Ge2ZrF8 (C2/m) by r2SCAN+rVV10 (remark: doubtful) => me* 1.85 m_e
EuZnSbF, (100)-oriented film, around 8 Å in thickness by DFT (r2SCAN) => IP 2.9 eV
ordered ZrIn0.5Al0.5 (I4/mmm) by DFT (r2SCAN) => E_f -0.4 eV/atom
Ca4GeSe5 (I4) by vdW-DF3-opt2 (remark: doubtful: it includes the strain energy of another functional's geometry) => E_f -1.7 eV/atom
Cu2HgSiSe2Te2 (C2), I-for-Se substitution (I(Se)), sublattice concentration 1/8 by hybrid DFT (HSE06) => computed width of the largest electronic gap close to EF 0.696 eV, computed HOMO-LUMO energy gap ΔEHL 0.000 eV
Ta3W4Cr (P4/mmm) by DFT (r2SCAN) => density of states within about 0.2 eV of the Fermi energy 0.486 states/eV per atom
NbSe4 (P4/mcc), (100) slab, 11.8-Å-thick slab by PET-OMat-S (machine-learned potential) => surface energy per unit area 0.1 J/m2
Ca2HgI4 (R-3m), neutral missing Ca atom (v(Ca)), simulation box of 28 atoms by r2SCAN+rVV10 => computed width of the largest electronic gap close to EF 1.457 eV, computed HOMO-LUMO energy gap ΔEHL 1.274 eV
Zr4PdAu (P4/mmm), (110) surface, 9.3 Å film by DFT (r2SCAN) => density of states within about 0.2 eV of the Fermi energy 1.105 states/eV per atom
ordered Cd0.75Hg0.25Te (I-42m), Sb-for-Cd substitution (Sb(Cd)) (site 2 of 2), sublattice concentration 1/15 by DFT (LDA) (remark: doubtful: it includes the strain energy of another functional's geometry) => substitution energy E_sub 2.1 eV
Ta4AuC2As (P-6m2), (11-20) slab, 8.1-Å-thick slab by hybrid DFT (HSE06) => density of states within about 0.2 eV of the Fermi energy 0.403 states/eV per atom
CdMn2Br6 (C2/m) by hybrid DFT (HSE06) => computed bandgap 3.9 eV
HgGa2Se3Te (P1), neutral Se-on-Hg antisite (Se(Hg)), simulation box of 35 atoms by hybrid DFT (HSE06) => average nearest-neighbor outward relaxation at the defect site 0.060 Å, largest displacement of a host atom 0.230 Å
Y5Sc3As8 (R-3m), neutral Y-on-Sc antisite (Y(Sc)), 32 atoms per supercell, pure elements as reference by DFT (LDA) (remark: doubtful: it includes the strain energy of another functional's geometry) => E_form -0.6 eV
NiCu4Al5 (P4/mmm), (110) slab, 8.3-Å-thick slab by hybrid DFT (HSE06) (remark: doubtful: it includes the strain energy of another functional's geometry) => surface energy per unit area 0.9 J/m2
Mn4AlC2As (P-6m2) by DFT (r2SCAN) (remark: doubtful) => Voigt–Reuss–Hill shear modulus 84.81 GPa, E_VRH 206.3 GPa, elastic stiffness constant C11 247.7 GPa, elastic stiffness constant C12 77.91 GPa, elastic stiffness constant C13 70.95 GPa, elastic stiffness constant C33 172.8 GPa
V3AgS6 (R-3), (11-20) surface, 5.5 Å film by hybrid DFT (HSE06) (remark: doubtful: it includes the strain energy of another functional's geometry) => surface energy per unit area 0.2 J/m2
antifluorite K2Po, (111) slab, 4.8-Å-thick slab by DFT (r2SCAN) => surface energy per unit area 0.2 J/m2
Zn3Mo2O9 (P2_1/m), Ge-for-Mo substitution (Ge(Mo)) (site 2 of 2), sublattice concentration 1/4 by DFT-PBEsol (remark: doubtful: the moment doesn't fit the electron count, so bands are partly filled on this k-mesh) => computed width of the largest electronic gap close to EF 2.768 eV, computed HOMO-LUMO energy gap ΔEHL 0.000 eV
IrSbP (P2_1/c), (010) slab, 9.3-Å-thick slab by DFT (LDA) => electron work function 5.1 eV
EuIrAl4Si2 (P4/mmm), Rh substituting for Ir, 1 in 4 by DFT-PBEsol => lattice parameter a 4.164 Å, lattice constant c 8.178 Å, average nearest-neighbor distance at the 8-coordinate dopant site 2.494 Å, change in average atomic volume -0.263 %
gamma-Nb4N3, Fe-for-Nb substitution (Fe(Nb)) (5-fold site), sublattice concentration 1/20 by DFT-PBEsol => density of states within about 0.4 eV of the Fermi energy 0.427 states/eV per atom, spin polarization ratio near the Fermi energy -2.25 %, net magnetic moment of the simulation cell (spin only) 3.089 Bohr magnetons, maximum local spin moment 2.804 Bohr magnetons
MgLa2GeO6 (R-3), Au-for-Mg substitution (Au(Mg)), sublattice concentration 1/7 by DFT (r2SCAN) => net magnetic moment of the simulation cell (spin only) 1 Bohr magnetons, maximum local spin moment 0.484 Bohr magnetons
Fe5Pt4Pd (P4/mmm), (110) surface, 7.6 Å film by DFT-PBEsol => computed bandgap 0.0 eV
Ta2Mo5 (R-3m) by DFT-PBEsol => density of states within about 0.4 eV of the Fermi energy 0.493 states/eV per atom
Mn6Co5Ga (Cmmm) by hybrid DFT (HSE06) => density of states within about 0.4 eV of the Fermi energy 0.387 states/eV per atom, spin polarization ratio near the Fermi energy -34.65 %, maximum local spin moment 3.621 Bohr magnetons
SrZn3Ga (I4mm) by mBEEF => density of states within about 0.4 eV of the Fermi energy 0.419 states/eV per atom
Nb5C2 (C2/c) by DFT-PBEsol (remark: without LO-TO splitting) => highest optical phonon frequency at Γ 675 cm-1
CaMgCu (P4/nmm), (100) surface, 12.7 Å film by DFT (r2SCAN) => surface energy per unit area 0.8 J/m2
Ca6Sn2O (Fm-3m), neutral missing Sn atom (v(Sn)), 36 atoms per supercell, pure elements as reference by vdW-DF (remark: doubtful: it includes the strain energy of another functional's geometry) => E_form 4.3 eV
IrRhZnAl (F-43m), Pt-for-Rh substitution (Pt(Rh)), sublattice concentration 1/8 by optPBE-vdW (remark: doubtful) => substitution energy E_sub -0.2 eV
Rb2In2As2O (C2/m) by optB88-vdW => me* 0.13 m_e